Relaxed structures from a DFT study of an N vacancy near the interface of SiO2 on the polar faces of Al0.25Ga0.75N

They can include metastable forms and reference structures, such as a clean host or a free molecule. Learned potentials proposed many of the starting structures, and made any amorphous part.

A periodic cell (Al20Ga59H6N74O73Si33, charge -4, net moment 1 μB), relaxed in r2SCAN:
265
Lattice="11.4786 0 0 -0.4415 11.4701 0 0.8757 -0.6175 24.9292" pbc="T T T"
N 2.223 8.82 0.35
N 8.463 7.162 0.469
N 4.58 11.021 0.514
N 9.359 4.132 0.643
N 5.42 7.889 0.589
N 6.207 4.864 0.702
N 3.258 5.699 0.669
N 0.117 6.427 0.658
N 1.831 0.385 0.816
N 7.177 1.875 0.826
N 0.994 3.371 0.817
N 10.709 9.551 0.803
N 7.742 10.309 0.783
N 10.335 1.119 0.902
N 4.09 2.667 0.914
Ga 4.044 9.236 1.123
Ga 7.99 5.385 1.244
Ga 1.882 7.015 1.245
Ga 10.257 7.698 1.224
Ga 6.727 0.054 1.346
Ga 3.713 0.806 1.318
Ga 11.112 4.678 1.32
Al 4.984 6.155 1.342
Ga 7.175 8.503 1.286
Al 1.007 10.045 1.27
Ga 8.957 2.368 1.398
Ga 2.751 3.95 1.413
Al 9.436 10.838 1.419
Al 0.56 1.632 1.454
Ga 5.862 3.14 1.487
N 4.02 9.069 3.014
N 3.704 0.818 3.249
N 7.982 5.431 3.21
N 4.965 6.174 3.227
N 1.904 6.981 3.21
N 10.224 7.708 3.178
N 7.108 8.471 3.209
N 1.053 9.971 3.158
N 6.708 0.065 3.256
N 0.587 1.629 3.3
N 8.912 2.388 3.324
N 2.761 3.979 3.328
N 11.112 4.672 3.25
N 9.391 10.783 3.272
N 5.858 3.183 3.383
Al 5.355 7.972 3.819
Al 2.354 8.748 3.831
Ga 10.738 9.499 3.847
Ga 1.947 0.317 3.9
Ga 10.277 1.111 3.916
Ga 0.986 3.425 3.938
Ga 9.336 4.19 3.915
Al 6.264 4.948 3.913
Al 3.214 5.732 3.886
Ga 0.113 6.467 3.862
Ga 8.457 7.215 3.874
Ga 7.586 10.275 3.91
Ga 7.133 1.825 3.962
Ga 4.07 2.605 3.959
Ga 4.506 10.833 4.061
N 5.375 7.962 5.717
N 2.387 8.762 5.739
N 1.894 0.371 5.818
N 10.256 1.13 5.831
N 9.379 4.21 5.848
N 6.274 4.946 5.797
N 3.171 5.768 5.775
N 0.142 6.458 5.815
N 8.467 7.244 5.808
N 10.734 9.517 5.772
N 7.592 10.323 5.84
N 7.095 1.792 5.887
N 4.034 2.692 5.88
N 0.933 3.466 5.856
Al 4.213 9.419 6.297
Ga 0.569 1.631 6.448
Ga 8.892 2.38 6.439
Al 11.122 4.71 6.444
Al 1.901 7.027 6.397
Ga 10.25 7.75 6.425
Ga 1.044 10.045 6.414
Ga 9.383 10.79 6.42
Al 6.584 0.013 6.514
Ga 3.807 0.772 6.529
Ga 5.816 3.163 6.494
Ga 2.722 3.979 6.46
Ga 8.014 5.466 6.5
Ga 4.95 6.239 6.485
Ga 7.095 8.531 6.45
N 11.116 4.694 8.323
N 1.875 6.989 8.283
N 4.125 9.252 8.273
N 0.988 10.096 8.347
N 9.369 10.798 8.343
N 6.721 0.138 8.406
N 0.546 1.615 8.374
N 8.898 2.421 8.353
N 2.748 3.957 8.399
N 7.966 5.45 8.448
N 10.212 7.763 8.351
N 7.086 8.491 8.411
N 5.789 3.244 8.452
N 4.995 6.249 8.476
N 3.551 0.938 8.581
Ga 10.225 1.131 8.944
Ga 0.083 6.5 8.923
Ga 2.332 8.812 8.933
Al 1.81 0.358 9.029
Ga 7.139 1.925 9.028
Al 4.038 2.712 8.988
Ga 0.97 3.411 9.02
Ga 9.353 4.19 9.018
Ga 10.716 9.541 9.03
Ga 7.59 10.296 8.971
Ga 4.491 11.044 8.956
Al 6.254 4.969 9.14
Ga 3.198 5.735 9.052
Ga 8.456 7.252 9.071
Al 5.361 8.031 9.086
N 4.032 2.732 10.849
N 11.594 6.531 10.843
N 2.347 8.726 10.817
N 1.773 0.423 10.9
N 10.199 1.162 10.859
N 9.374 4.132 10.942
N 10.627 9.552 10.937
N 7.571 10.326 10.89
N 7.191 1.935 10.962
N 0.93 3.367 10.957
N 8.462 7.232 11.007
N 4.446 11.005 10.993
N 6.264 4.955 11.112
N 3.138 5.748 11.057
N 5.349 8.06 11.05
Ga 3.565 0.903 11.156
Al 1.833 7.055 11.223
Ga 9.343 10.835 11.386
Ga 6.667 0.141 11.51
Al 0.47 1.592 11.505
Ga 11.158 4.733 11.485
Al 8.934 2.392 11.566
Ga 5.776 3.105 11.606
Ga 7.171 8.556 11.632
Al 3.925 9.251 11.627
Ga 2.685 3.907 11.681
Ga 8.114 5.438 11.687
Ga 10.254 7.798 11.672
Ga 4.925 6.266 11.795
Ga 0.913 10.065 12.102
O 11.632 1.219 13.171
O 5.355 2.212 13.167
H 2.699 3.8 13.21
O 11.398 5.158 13.242
H 10.365 7.791 13.196
O 6.881 -0.082 13.284
O 9.165 2.187 13.285
O 3.37 8.971 13.272
O 8.702 5.321 13.424
O 7.546 8.938 13.405
O 4.987 6.221 13.665
O 9.055 11.11 13.776
Si 10.225 1.167 13.942
Si 7.502 10.431 13.992
Si 10.117 5.278 14.187
Si 5.395 2.4 14.741
Si 3.274 9.166 14.857
O 6.482 3.595 15.016
Si 4.377 6.343 15.144
O 4.229 10.434 15.126
O 3.877 2.74 15.223
O 10.19 6.568 15.224
O 10.257 4.05 15.251
O 3.131 5.28 15.3
O 10.639 1.507 15.489
O 3.789 7.796 15.518
O 6.946 10.45 15.535
O 5.884 1.182 15.696
O 1.278 3.261 15.677
O 1.886 9.418 15.731
Si 2.812 3.78 15.823
Si 5.478 11.055 15.913
Si 11.184 2.969 15.976
O 7.975 5.497 16.136
Si 7.327 4 16.309
O 5.416 6.19 16.422
Si 9.114 6.647 16.4
O 8.696 8.224 16.613
O 10.951 9.666 16.703
O 8.373 2.883 16.832
Si 1.032 9.363 17.096
O 3.108 3.808 17.405
Si 9.516 9.378 17.411
O 5.177 10.647 17.45
O 10.854 3.046 17.588
O 6.277 4.072 17.563
O 8.627 10.711 17.727
Si 5.835 5.597 17.87
O 9.695 6.229 17.863
O 1.1 7.937 17.931
Si 9.33 2.91 18.146
O 1.553 10.522 18.149
O 7.124 6.224 18.686
Si 3.248 4.621 18.764
O 4.55 5.592 18.844
O 1.96 5.575 18.949
O 9.923 8.872 18.905
Si 5.541 -0.395 18.988
O 9.168 1.55 18.994
Si 8.665 5.75 19.022
Si 8.603 0.045 19.081
O 4.585 0.915 19.136
O 8.868 4.138 19.122
Si 1.496 7.087 19.269
O 7.032 0.079 19.364
Si 1.784 -0.377 19.66
O 3.431 3.44 19.837
O 4.6 9.757 19.826
O 2.156 1.185 19.859
O 2.741 7.855 19.953
Si 3.631 1.859 20.062
O 11.292 10.858 20.092
Si 10.081 9.809 20.22
O 11.75 6.855 20.332
O 9.104 6.46 20.398
O 8.776 10.735 20.369
Si 3.377 9.14 20.704
O 2.253 10.303 20.734
Si 10.381 7.113 21.145
O 10.279 8.713 21.367
O 4.328 1.878 21.508
O 5.751 -0.294 22.069
O 3.646 8.668 22.238
Si 5.232 1.123 22.591
O 10.234 6.468 22.656
O 1.522 7.296 23.141
O 6.175 8.596 23.063
O 5.319 4.12 23.21
O 11.478 4.218 23.247
O 6.449 1.894 23.331
O 10.177 1.888 23.326
O 8.76 4.056 23.31
O 2.734 4.718 23.276
O 7.447 6.237 23.31
O 1.522 0.882 23.447
O 4.716 6.555 23.448
O 8.761 8.325 23.49
Si 2.633 8.385 23.506
Ga 5.994 10.321 23.506
O 7.734 10.878 23.483
O 1.938 9.872 23.567
O 10.31 10.358 23.565
O 4.094 0.634 23.704
Ga 7.002 3.679 23.715
Ga 1.154 5.56 23.651
Si 8.982 6.746 23.671
Si 10.184 3.429 23.763
Si 4.188 5.051 23.807
Si 6.175 7.197 23.76
Ga 11.263 0.588 23.874
Si 2.676 -0.067 24
Si 8.842 9.852 23.955
H 8.013 1.23 24.731
H 1.895 2.737 24.722
H 11.528 9.025 24.712
H 5.047 2.099 24.833

A periodic cell (Al20Ga59H6N74O73Si33, charge -3), relaxed in r2SCAN:
265
Lattice="11.4786 0 0 -0.4415 11.4701 0 0.8757 -0.6175 24.9292" pbc="T T T"
N 2.225 8.807 0.361
N 8.459 7.158 0.473
N 4.58 11.01 0.535
N 9.357 4.126 0.644
N 5.413 7.879 0.599
N 6.206 4.854 0.7
N 3.257 5.683 0.665
N 0.11 6.418 0.65
N 1.847 0.38 0.84
N 7.179 1.86 0.843
N 0.994 3.36 0.822
N 10.704 9.547 0.812
N 7.734 10.304 0.801
N 10.339 1.109 0.917
N 4.09 2.641 0.943
Ga 4.04 9.224 1.123
Ga 7.989 5.38 1.235
Ga 1.876 6.996 1.226
Ga 10.254 7.692 1.216
Ga 11.112 4.67 1.31
Al 4.981 6.141 1.333
Ga 7.172 8.496 1.285
Al 1.004 10.038 1.265
Ga 6.721 0.045 1.363
Ga 3.723 0.782 1.353
Ga 8.963 2.363 1.393
Ga 2.751 3.937 1.406
Al 9.429 10.832 1.428
Al 0.565 1.622 1.461
Ga 5.865 3.134 1.483
N 4.009 9.066 3.029
N 11.116 4.664 3.244
N 7.984 5.433 3.207
N 4.961 6.169 3.223
N 1.898 6.963 3.195
N 10.22 7.707 3.176
N 7.099 8.473 3.216
N 1.042 9.968 3.162
N 6.685 0.064 3.289
N 3.73 0.783 3.304
N 0.599 1.616 3.313
N 8.921 2.388 3.322
N 2.764 3.965 3.326
N 9.371 10.781 3.289
N 5.862 3.186 3.382
Al 5.353 7.954 3.804
Al 2.322 8.721 3.805
Ga 10.724 9.496 3.844
Ga 1.952 0.305 3.909
Ga 10.281 1.111 3.916
Ga 0.989 3.421 3.936
Ga 9.34 4.195 3.907
Al 6.267 4.952 3.904
Al 3.21 5.722 3.876
Ga 0.105 6.458 3.85
Ga 8.455 7.216 3.866
Ga 7.568 10.276 3.918
Ga 7.146 1.845 3.953
Ga 4.08 2.609 3.958
Ga 4.509 10.793 4.065
N 5.367 7.971 5.713
N 2.316 8.726 5.718
N 1.994 0.36 5.835
N 10.282 1.13 5.833
N 9.393 4.24 5.841
N 6.281 4.982 5.789
N 3.168 5.776 5.766
N 0.125 6.458 5.806
N 8.462 7.271 5.803
N 10.698 9.541 5.772
N 7.155 1.894 5.878
N 4.053 2.737 5.874
N 0.939 3.463 5.856
N 7.472 10.369 5.862
Al 4.084 9.262 6.246
Ga 0.612 1.62 6.45
Ga 8.945 2.423 6.442
Al 11.129 4.715 6.444
Al 1.867 6.999 6.391
Ga 10.247 7.761 6.427
Ga 1.015 10.055 6.418
Ga 9.334 10.811 6.423
Al 6.589 0.211 6.522
Ga 5.835 3.217 6.494
Ga 2.721 3.993 6.462
Ga 8.023 5.486 6.5
Ga 4.946 6.236 6.488
Ga 7.095 8.53 6.457
Ga 3.902 0.865 6.562
N 4.136 9.29 8.198
N 11.122 4.704 8.321
N 1.875 6.995 8.271
N 10.213 7.775 8.349
N 0.985 10.105 8.344
N 9.359 10.808 8.336
N 6.71 0.146 8.393
N 0.558 1.618 8.371
N 8.908 2.432 8.353
N 5.794 3.262 8.45
N 2.753 3.965 8.398
N 7.969 5.463 8.444
N 7.083 8.505 8.406
N 3.567 0.945 8.546
N 4.992 6.263 8.471
Ga 10.233 1.137 8.946
Ga 0.083 6.511 8.93
Ga 2.33 8.819 8.912
Al 1.825 0.367 9.027
Ga 7.146 1.946 9.03
Al 4.044 2.725 8.993
Ga 0.972 3.419 9.021
Ga 9.359 4.204 9.022
Ga 10.707 9.554 9.037
Ga 7.59 10.309 8.974
Ga 4.489 11.06 8.983
Al 6.258 4.987 9.146
Ga 3.196 5.744 9.057
Ga 8.458 7.263 9.075
Al 5.359 8.045 9.075
N 4.035 2.737 10.847
N 0.121 6.549 10.845
N 2.372 8.731 10.784
N 1.793 0.442 10.895
N 10.205 1.169 10.854
N 9.379 4.145 10.94
N 10.623 9.57 10.939
N 7.571 10.339 10.884
N 7.196 1.945 10.957
N 0.933 3.378 10.953
N 8.463 7.244 11.004
N 5.348 8.074 11.034
N 4.448 11.014 10.992
N 6.266 4.965 11.111
N 3.139 5.758 11.054
Ga 3.575 0.92 11.207
Al 1.839 7.071 11.229
Ga 9.34 10.85 11.42
Ga 6.675 0.153 11.514
Al 0.475 1.602 11.499
Ga 11.162 4.747 11.489
Al 8.943 2.403 11.561
Ga 5.779 3.116 11.612
Ga 7.171 8.567 11.624
Al 3.927 9.256 11.631
Ga 2.685 3.919 11.682
Ga 8.118 5.449 11.692
Ga 10.255 7.812 11.679
Ga 4.926 6.276 11.796
Ga 0.913 10.078 12.095
O 11.641 1.208 13.159
O 5.344 2.198 13.156
H 2.708 3.8 13.207
O 11.406 5.172 13.24
H 10.364 7.808 13.202
O 6.88 -0.079 13.282
O 9.174 2.189 13.275
O 3.348 8.966 13.264
O 8.711 5.325 13.42
O 7.542 8.939 13.395
O 4.989 6.224 13.657
O 9.059 11.108 13.726
Si 10.233 1.168 13.931
Si 7.501 10.431 13.986
Si 10.124 5.278 14.19
Si 5.393 2.391 14.736
Si 3.273 9.159 14.857
O 6.486 3.582 14.999
Si 4.377 6.334 15.14
O 4.252 10.412 15.107
O 3.875 2.73 15.214
O 10.263 4.037 15.235
O 10.194 6.563 15.226
O 3.136 5.266 15.288
O 10.641 1.496 15.478
O 3.779 7.783 15.506
O 6.961 10.457 15.53
O 5.881 1.171 15.687
O 1.279 3.249 15.667
O 1.893 9.425 15.734
Si 2.812 3.77 15.822
Si 5.484 11.046 15.911
Si 11.186 2.96 15.971
O 7.978 5.488 16.126
Si 7.327 3.991 16.298
O 5.418 6.185 16.413
Si 9.114 6.64 16.401
O 8.697 8.216 16.612
O 10.953 9.656 16.7
O 8.374 2.874 16.822
Si 1.034 9.36 17.1
O 3.104 3.801 17.402
Si 9.518 9.369 17.412
O 5.174 10.639 17.445
O 6.272 4.063 17.546
O 10.853 3.037 17.579
O 8.627 10.699 17.726
Si 5.833 5.587 17.862
O 9.694 6.219 17.863
O 1.107 7.933 17.931
Si 9.328 2.9 18.14
O 1.546 10.519 18.157
O 7.124 6.211 18.68
Si 3.245 4.614 18.762
O 4.549 5.583 18.836
O 9.928 8.865 18.906
Si 5.537 -0.4 18.984
O 9.169 1.54 18.987
O 1.957 5.568 18.951
Si 8.663 5.738 19.02
Si 8.6 0.037 19.076
O 4.581 0.91 19.133
O 8.865 4.126 19.117
Si 1.498 7.081 19.27
O 7.028 0.075 19.358
Si 1.779 -0.383 19.669
O 3.429 3.434 19.836
O 4.596 9.757 19.828
O 2.155 1.177 19.873
O 2.745 7.844 19.958
Si 3.63 1.853 20.062
O 11.287 10.853 20.105
Si 10.075 9.803 20.222
O 11.752 6.858 20.337
O 9.103 6.444 20.399
O 8.768 10.727 20.368
Si 3.375 9.134 20.703
O 2.244 10.29 20.743
Si 10.377 7.108 21.141
O 10.261 8.706 21.373
O 4.332 1.873 21.509
O 5.752 -0.298 22.077
O 3.646 8.667 22.242
Si 5.233 1.121 22.593
O 10.232 6.466 22.659
O 6.169 8.595 23.084
O 5.319 4.116 23.202
O 11.477 4.205 23.246
O 1.52 7.294 23.151
O 6.446 1.887 23.349
O 10.172 1.874 23.343
O 8.759 4.05 23.314
O 2.728 4.711 23.276
O 7.442 6.232 23.317
O 1.527 0.876 23.478
O 4.711 6.55 23.456
O 8.751 8.321 23.507
Si 2.637 8.378 23.507
Ga 5.992 10.322 23.513
O 7.732 10.88 23.505
Ga 1.147 5.554 23.636
O 1.944 9.866 23.597
O 10.31 10.346 23.589
O 4.101 0.633 23.715
Ga 7 3.671 23.706
Si 8.979 6.742 23.67
Si 10.182 3.419 23.761
Si 4.186 5.041 23.798
Si 6.171 7.19 23.765
Ga 11.266 0.577 23.881
Si 2.689 -0.071 24.018
Si 8.837 9.848 23.968
H 8.014 1.206 24.748
H 1.894 2.717 24.726
H 11.518 9.029 24.722
H 5.041 2.044 24.859

A periodic cell (Al20Ga59H6N74O73Si33, charge -2, net moment 1 μB), relaxed in r2SCAN:
265
Lattice="11.4786 0 0 -0.4415 11.4701 0 0.8757 -0.6175 24.9292" pbc="T T T"
N 2.229 8.803 0.372
N 8.46 7.153 0.477
N 4.581 11.008 0.541
N 5.413 7.877 0.608
N 9.36 4.122 0.654
N 6.208 4.852 0.71
N 3.258 5.68 0.674
N 0.112 6.415 0.659
N 1.85 0.378 0.85
N 0.996 3.358 0.832
N 10.707 9.542 0.822
N 7.736 10.3 0.811
N 10.341 1.106 0.926
N 7.181 1.857 0.852
N 4.092 2.638 0.952
Ga 4.043 9.223 1.126
Ga 7.991 5.377 1.236
Ga 1.877 6.993 1.228
Ga 10.255 7.687 1.217
Ga 11.114 4.667 1.313
Al 4.982 6.138 1.337
Ga 7.174 8.491 1.284
Al 1.007 10.036 1.267
Ga 6.723 0.041 1.361
Ga 3.725 0.779 1.354
Ga 8.965 2.36 1.395
Ga 2.754 3.935 1.41
Al 9.431 10.829 1.43
Al 0.567 1.619 1.464
Ga 5.868 3.131 1.486
N 4.015 9.068 3.04
N 7.986 5.43 3.214
N 4.962 6.167 3.232
N 1.901 6.96 3.205
N 10.223 7.703 3.184
N 7.102 8.468 3.222
N 1.046 9.966 3.172
N 6.687 0.059 3.294
N 3.734 0.778 3.313
N 0.602 1.612 3.322
N 8.923 2.383 3.33
N 2.767 3.961 3.335
N 11.118 4.661 3.253
N 9.374 10.777 3.296
N 5.864 3.182 3.39
Al 5.357 7.95 3.805
Al 2.325 8.718 3.806
Ga 10.726 9.492 3.841
Ga 1.955 0.303 3.908
Ga 10.283 1.107 3.914
Ga 0.991 3.417 3.935
Ga 9.342 4.191 3.906
Al 6.27 4.948 3.904
Al 3.213 5.719 3.878
Ga 0.108 6.455 3.851
Ga 8.457 7.211 3.865
Ga 7.571 10.27 3.915
Ga 7.148 1.84 3.951
Ga 4.083 2.605 3.957
Ga 4.514 10.79 4.055
N 5.369 7.97 5.721
N 2.32 8.725 5.729
N 1.997 0.358 5.846
N 10.285 1.125 5.839
N 9.395 4.234 5.847
N 6.284 4.978 5.794
N 3.17 5.773 5.776
N 0.128 6.455 5.817
N 8.464 7.265 5.809
N 10.701 9.536 5.778
N 7.154 1.884 5.882
N 4.056 2.728 5.881
N 0.941 3.458 5.861
N 7.476 10.362 5.867
Al 4.09 9.268 6.24
Ga 0.612 1.619 6.444
Ga 8.945 2.417 6.437
Al 11.13 4.709 6.441
Al 1.871 6.996 6.392
Ga 10.247 7.755 6.419
Ga 1.015 10.052 6.404
Ga 9.334 10.806 6.414
Al 6.594 0.201 6.519
Ga 5.839 3.211 6.489
Ga 2.723 3.986 6.454
Ga 8.025 5.48 6.496
Ga 4.951 6.233 6.483
Ga 7.099 8.525 6.455
Ga 3.905 0.86 6.561
N 4.13 9.28 8.216
N 11.126 4.698 8.324
N 1.879 6.998 8.289
N 0.984 10.103 8.346
N 9.36 10.801 8.336
N 6.716 0.138 8.397
N 0.563 1.615 8.377
N 8.913 2.424 8.354
N 2.753 3.962 8.398
N 7.974 5.459 8.448
N 10.211 7.772 8.353
N 7.082 8.5 8.413
N 5.8 3.258 8.451
N 4.998 6.26 8.475
N 3.572 0.947 8.57
Ga 10.234 1.131 8.941
Ga 0.076 6.501 8.922
Ga 2.329 8.817 8.885
Al 1.833 0.37 8.991
Ga 7.151 1.943 9.028
Al 4.052 2.732 8.985
Ga 0.976 3.417 9.019
Ga 9.361 4.196 9.017
Ga 3.206 5.734 9.043
Ga 10.696 9.549 9.001
Ga 7.593 10.302 8.973
Ga 4.498 11.057 8.972
Al 6.264 4.981 9.142
Ga 8.455 7.256 9.072
Al 5.362 8.039 9.075
N 4.035 2.746 10.844
N 11.59 6.537 10.842
N 2.305 8.767 10.807
N 1.81 0.391 10.894
N 10.217 1.155 10.851
N 9.383 4.136 10.936
N 10.656 9.574 10.937
N 7.591 10.325 10.888
N 7.202 1.939 10.959
N 0.943 3.353 10.961
N 3.141 5.768 11.042
N 8.469 7.248 11.01
N 5.319 8.08 11.047
N 4.454 11.008 10.989
N 6.271 4.963 11.111
Ga 3.61 0.932 11.182
Al 1.827 7.046 11.205
Ga 6.689 0.147 11.512
Al 0.476 1.582 11.504
Ga 11.161 4.725 11.495
Ga 9.342 10.851 11.454
Al 8.954 2.395 11.555
Ga 5.788 3.112 11.621
Ga 7.162 8.562 11.63
Ga 2.689 3.924 11.687
Ga 8.123 5.441 11.691
Ga 10.254 7.789 11.687
Al 3.921 9.276 11.653
Ga 0.963 10.055 11.685
Ga 4.93 6.266 11.795
O 11.67 1.106 13.148
O 5.333 2.182 13.15
H 2.726 3.828 13.21
O 11.413 5.183 13.234
H 10.431 7.872 13.204
O 6.888 -0.092 13.277
O 9.225 2.175 13.261
O 3.192 9.117 13.252
O 8.726 5.327 13.41
O 7.534 8.923 13.4
O 4.977 6.239 13.645
O 9.069 11.084 13.693
Si 10.261 1.139 13.928
Si 7.501 10.416 13.989
Si 10.133 5.276 14.194
Si 5.392 2.386 14.734
Si 3.237 9.2 14.865
O 6.487 3.582 14.974
Si 4.353 6.339 15.127
O 4.297 10.38 15.109
O 3.875 2.718 15.214
O 10.269 4.027 15.223
O 10.196 6.566 15.219
O 3.139 5.247 15.277
O 3.698 7.777 15.424
O 10.659 1.483 15.466
O 6.984 10.465 15.533
O 5.889 1.167 15.677
O 1.281 3.237 15.662
Si 2.813 3.757 15.83
O 1.878 9.492 15.752
Si 5.504 11.047 15.927
Si 11.188 2.953 15.973
O 7.97 5.505 16.097
Si 7.32 4.008 16.277
O 5.393 6.242 16.402
Si 9.109 6.651 16.393
O 8.701 8.229 16.604
O 10.942 9.684 16.706
O 8.363 2.892 16.811
Si 1.019 9.393 17.124
O 3.096 3.801 17.408
Si 9.508 9.382 17.421
O 6.247 4.092 17.505
O 5.184 10.652 17.456
O 10.84 3.033 17.573
O 8.606 10.704 17.735
Si 5.819 5.615 17.843
O 9.685 6.221 17.852
O 1.104 7.954 17.928
Si 9.312 2.908 18.134
O 1.532 10.544 18.183
O 7.115 6.226 18.657
Si 3.238 4.625 18.764
O 4.539 5.599 18.82
O 1.951 5.583 18.941
O 9.928 8.88 18.911
Si 5.529 -0.386 18.999
O 9.153 1.55 18.98
Si 8.651 5.748 19.011
Si 8.587 0.047 19.088
O 4.566 0.919 19.137
O 8.848 4.136 19.106
Si 1.489 7.095 19.268
O 7.017 0.091 19.377
Si 1.771 -0.364 19.701
O 3.429 3.45 19.843
O 4.585 9.766 19.831
O 2.148 1.195 19.902
O 2.732 7.859 19.962
Si 3.626 1.868 20.076
O 11.28 10.863 20.135
Si 10.067 9.813 20.234
O 11.739 6.868 20.329
O 9.09 6.453 20.389
O 8.761 10.738 20.375
Si 3.368 9.143 20.712
O 2.242 10.304 20.764
Si 10.364 7.112 21.137
O 10.245 8.708 21.379
O 4.339 1.886 21.517
O 5.752 -0.293 22.081
O 3.645 8.667 22.247
Si 5.234 1.126 22.601
O 10.224 6.461 22.652
O 6.166 8.595 23.093
O 5.322 4.117 23.21
O 1.522 7.291 23.162
O 8.762 4.055 23.328
O 11.478 4.203 23.257
O 2.729 4.704 23.287
O 7.438 6.228 23.324
O 6.447 1.886 23.364
O 10.168 1.87 23.356
O 1.527 0.874 23.49
O 4.705 6.551 23.467
O 8.748 8.315 23.519
Si 2.64 8.374 23.513
Ga 5.993 10.323 23.513
O 7.733 10.877 23.517
Ga 1.149 5.551 23.64
O 1.947 9.861 23.614
O 10.312 10.34 23.603
O 4.101 0.634 23.722
Ga 7.002 3.671 23.71
Si 8.977 6.734 23.67
Si 10.184 3.417 23.769
Si 4.186 5.039 23.804
Si 6.168 7.188 23.77
Ga 11.265 0.573 23.885
Si 2.691 -0.073 24.025
Si 8.837 9.842 23.975
H 1.896 2.714 24.736
H 11.521 9.025 24.732
H 8.016 1.205 24.756
H 5.046 2.041 24.868
